Simulation summary

Task: estimate the harmonic transition-state theory on RPBE//rev-vdW-DF2 result for the NiSi(010) surface step CH2CHCHCCH2(ad) → CH2CCHCCH2(ad) + H(ad) (Ni/Si-terminated, cell edges b < a < c) (remark: only an estimate, as no saddle converged).
Answer: log10 of the forward rate coefficient in s⁻¹ at 200 °C 3.1, log10 of the forward rate coefficient in s⁻¹ at 300 °C 4.8, log10 of the forward rate coefficient in s⁻¹ at 400 °C 6.0, log10(k_rev/s⁻¹) at 300 °C, per site at unit coverages 4.8 and base-10 logarithm of the reactive sticking coefficient at 300 °C 0.0

Q: What does harmonic transition-state theory on RPBE//rev-vdW-DF2 give for *MoO2 → *MoO + *O on t-MoSi2(112) (tetragonal phase, Si-terminated) (remark: a much lower path may exist)?
A: The log10 of the forward rate coefficient in s⁻¹ at 200 °C is -2.0, the log10 of the forward rate coefficient in s⁻¹ at 300 °C is 0.6, the log10 of the forward rate coefficient in s⁻¹ at 400 °C is 2.4 and the log10(k_rev/s⁻¹) at 300 °C, per site at unit coverages is 4.5.